Simulation summary

We ran transition-state theory on r2SCAN+rVV10 with PBEsol's prefactor on a single Mo adatom on one layer of pseudomorphic Ti on Ta(110) (remark: not checked against measurements; the program warned about an electronic state; the added element's arrangement is assumed) and found that its Γ_hop per path in the easiest direction at 25 °C is 1.9e+07 s⁻¹, its Γ_hop per path in the easiest direction at 100 °C is 2.3e+08 s⁻¹, its Γ_hop per path in the easiest direction at 250 °C is 4e+09 s⁻¹ and its Γ_hop per path in the easiest direction at 400 °C is 2e+10 s⁻¹. We ran r2SCAN+rVV10//rev-vdW-DF2 on RhCl(PF3)2* on NH-precovered Rh(111), 5.7 NH nm⁻² (1.57 nm² of surface per periodic cell) (remark: the same calculation in rev-vdW-DF2 missed its lab check on clean surfaces; it may split as it lands; the slab's lower magnetic state isn't used) and found that its adsorption energy penalty vs. the clean surface (positive = weaker binding) is 0.39 eV. We ran r2SCAN molecular dynamics on one impact of a neutral 50 eV Ar atom on Si0.5Ge0.5(100)-(2×1), with one Cl on each dimer atom (incident along the normal, aimed at a point 0.1 Å from the middle of the widest gap between the top atoms, on a line that passes 1.85 Å from Ge 1.2 Å below the top and 0.23 Å from Ge 2.5 Å below the top, slab at 0 K, depths below the host's highest atom, negative above it) (remark: one trajectory, not a mean) and found that its E_kin of the slab at 243.6 fs is 4.33 eV. We ran LAK on r2SCAN geometries on an O atom (bonded to 3 In; 2.67 Å from the defect) at an O vacancy holding one H (charge +1; as H on metal; the missing O was bonded to 1 In, 1 Ga and 2 Zn; nearest metals Ga at 2.0 Å, Zn at 2.2 Å, Zn at 2.4 Å, In at 3.0 Å and Ga at 3.1 Å) in amorphous form of InGaZnO4 (remark: such values missed their lab check; a learned potential made the glass) and found that its NQCC C_Q for ¹⁷O is 4.44 MHz. We ran r2SCAN+rVV10 on NH3 substituting for S in freestanding monolayer 2H-MoS2 and found that its stable defect charge q (EF = midgap) is 0.00 e. We ran LAK on r2SCAN geometries on an O atom (bonded to 3 In and 1 Zn at 2.06 to 2.23 Å) in amorphous In-Ga-Zn oxide (In:Ga:Zn = 5:1:6) (defect-free, quenched sample 1) (remark: such values missed their lab check; a learned potential made the glass) and found that its NQCC C_Q for ¹⁷O is 2.20 MHz. We ran DFT (PBEsol) on Ga4LuNi [Cmcm] (after r2SCAN structural relaxation, unit cell with a < c < b) and found that its ballistic-limit conductance per cross-sectional area, current crossing the (001) plane is 0.501 ×10¹⁵ S/m², its ballistic-limit conductance per cross-sectional area, current crossing the (100) plane is 0.562 ×10¹⁵ S/m², its ballistic-limit conductance per cross-sectional area, current crossing the (010) plane is 0.362 ×10¹⁵ S/m², its ballistic-limit conductance per cross-sectional area, current crossing the (110) plane is 0.551 ×10¹⁵ S/m², its ballistic-limit conductance per cross-sectional area, current crossing the (101) plane is 0.544 ×10¹⁵ S/m² and its ballistic-limit conductance per cross-sectional area, current crossing the (011) plane is 0.478 ×10¹⁵ S/m². When AlN in the wurtzite structure (ε = -2% (biaxial), (0001) film, collective wurtzite-to-wurtzite inversion via the layered-hexagonal geometry) is calculated with DFT (PBEsol) (remark: not checked against measurements), the ferroelectric switching barrier is 567.5 meV per formula unit. We ran r2SCAN on r2SCAN+rVV10 geometries on a t-Hf0.5Zr0.5O2 (101) slab in vacuum (P42/nmc, 5 cation layers) (indices in the a, b, c = 3.6, 3.6, 5.2 Å setting, Hf/Zr alternating plane by plane, after adsorption of 3 H2O per side per 45 Å² cell) (remark: not checked against measurements; it may have no barrier to the lower form; only metastable) and found that its relative energy ΔE taking the bulk m-phase (P21/c) and isolated H2O at 0 K as zero is 98.3 meV per cation. When gaseous ZnEt(NHMe) (name: ethyl(methylamido)zinc) is calculated with ωB97X-D3(BJ), the Hirshfeld charge of the zinc atom is 0.50 e, the Hirshfeld fragment charge of C2H5 is -0.22 e and the Hirshfeld charge on the methylamido ligand is -0.28 e. When the gas-phase dissociation RuF4 → RuF3 + F is calculated with PBE0-D3(BJ)//ωB97X-D3(BJ) (remark: not checked against measurements), the bond dissociation energy at 0 K is 3.46 eV. We ran r2SCAN meta-GGA on Ba_Pb in orthorhombic O3PbZr (4h site, CN = 8 (O), d_avg = 2.73 Å) and found that its shortest Ba–O bond length, q = 0 is 2.64 Å and its off-center distance of the Ba dopant, charge state 0 is 0.26 Å. We ran LC-ωPBE-D3(BJ)/SMD//B3LYP-D4 on H2PO4⁻-assisted hydrolysis of the Si–N bond in Si(NH2)3-NH2 (a silicon nitride cluster model) in aqueous solution (associative pathway, 3 additional explicit waters, etchant concentration 1 mol/L) (remark: this method missed its lab check; ωB97M-V's Si-N barriers are far below those from measured etch rates) and found that its maximum Gibbs energy rise from the reactants or any on- or off-path minimum to a later transition state at 25 °C is 75.4 kJ mol⁻¹ and its log10 of the per-bond transition state theory rate in s⁻¹ at 25 °C in 1 M etchant is -0.4. When the etch step (*N)2(*NH)SiF + HF(g) + NH3(g) → (*N)(*NH)SiF2 + *NH + NH3(g) (HF breaking the Si-N back bond (to *N), with NH3 as the proton's relay) on (0001) surface of β-Si3N4 terminated by OH (6.0 nm⁻²) and NH (6.0 nm⁻²) (computational cell spanning 1.50 nm² in the surface plane) is calculated with transition-state theory on HSE06-D3(BJ)//r2SCAN+rVV10 (remark: r2SCAN+rVV10 missed its lab check on barriers; the products lie above the transition state; the surface is metastable, as it has a lower form), the log₁₀[k(25 °C)/s⁻¹] for reaction from the adsorbed complex is -7.0, the log₁₀[k(250 °C)/s⁻¹] for reaction from the adsorbed complex is 1.4 and the log₁₀[k(600 °C)/s⁻¹] for reaction from the adsorbed complex is 5.9. We ran ωB97M-V//ωB97X-D3(BJ) on the gas-phase ion-pair formation e⁻ + Pd(acac) → Pd⁺ + acac⁻ + e⁻ (acac: acetylacetonato) (remark: not checked against measurements) and found that its thermochemical threshold at 0 K is 7.96 eV. We ran r2SCAN with semicore states on an In atom (bonded to 5 O at 2.07 to 2.34 Å) in non-crystalline In-Ga oxide of metal composition In:Ga = 3:1 (defect-free quenched configuration #3) (remark: such values missed their lab check, which had only other elements; a learned potential made the glass) and found that its ¹¹⁵In nuclear quadrupole coupling constant (C_Q) is -268 MHz. When B-doped, O-deficient tetragonal ZrO2 (P42/nmc) with B on 6.25% of cation sites and compensating vacancies on 1.56% of O sites (stress-free, Zr30B2O63 SQS supercell, one configuration) is calculated with DFT-LDA (remark: the same calculation in r2SCAN+rVV10 missed its lab check; the tetragonal cell is distorted, and is tetragonal only on average), the total energy relative to the ferroelectric orthorhombic phase (Pca21) is -33.9 meV per formula unit. When an O atom (bonded to 1 Ga and 2 Zn; 3.21 Å from the defect) at an O vacancy (charge 0; the missing O was bonded to 2 In and 2 Zn; nearest metals Zn at 1.7 Å, In at 1.7 Å, In at 2.3 Å, Zn at 3.0 Å and Ga at 3.5 Å) in a-In–Ga–Zn–O with cation ratio In:Ga:Zn = 1:1:2 is calculated with HSE06 on r2SCAN geometries (remark: such values missed their lab check; a learned potential made the glass; the structure isn't a minimum in HSE06), the NQCC C_Q for ¹⁷O is 5.07 MHz. We ran PBE0-D3(BJ) on the gas-phase reaction SnCl3(NEtMe) → SnCl3(NHMe) + C2H4 and found that its magnitude of the imaginary frequency at the transition state is 1248 cm^-1, its r‡(C···H), breaking is 1.671 Å, its r‡(N···C), breaking is 1.538 Å and its dTS(N-H), forming bond is 1.158 Å. We ran r2SCAN ΔSCF on HSE06+D3(BJ) geometries on an Al atom (bonded to 4 O at 1.72 to 1.79 Å; 5.6 Å into the amorphous Al2O3 from the interface) in a stack of amorphous Al2O3/monolayer MoS2 stack (remark: atoms' shifts narrowly missed their lab check; one small model of the interface; the frozen core made Al's shifts 12% off in test molecules) and found that its ΔEB(Al 2p) referenced to the average line position inside the a-Al2O3 layer is -0.09 eV. We ran harmonic transition-state theory on RPBE//rev-vdW-DF2 on F atom transfer from adsorbed SiF2 to the Si-terminated (112) surface of tetragonal MoSi2, leaving SiF* (remark: the surface itself rearranges) and found that its log₁₀ of the forward rate constant kf (s⁻¹) at 200 °C is 4.9, its log₁₀ of the forward rate constant kf (s⁻¹) at 300 °C is 6.2, its log₁₀ of the forward rate constant kf (s⁻¹) at 400 °C is 7.1, its log₁₀(k_−1/s⁻¹), reverse step, per site with θ = 1 for each reacting adsorbate, T = 300 °C is 4.3 and its log10 of the reaction probability per gas-surface collision at 300 °C is -0.3. We ran r2SCAN with spin–orbit coupling on AuCu3-type In3Y (geometry optimized at the r²SCAN level) and found that its ballistic-limit conductance per cross-sectional area, current crossing the (001) plane is 0.657 ×10¹⁵ S/m², its ballistic-limit conductance per cross-sectional area, current crossing the (110) plane is 0.657 ×10¹⁵ S/m² and its ballistic-limit conductance per cross-sectional area, current crossing the (111) plane is 0.646 ×10¹⁵ S/m². We ran ωB97M-V//ωB97X-D3(BJ) on dissociative electron attachment to gas-phase MoCl2Br2 yielding MoClBr2⁻ + Cl (remark: not checked against measurements) and found that its thermochemical threshold at 0 K is 0.63 eV. When a pair of neutral Si and Sb atoms in vacuum (lowest-energy electronic solution found, head-on encounter, energy as ECM) is calculated with scalar-relativistic MP2 (remark: not checked against measurements), the turning-point distance for a collision energy of 1000 eV is 0.553 Å.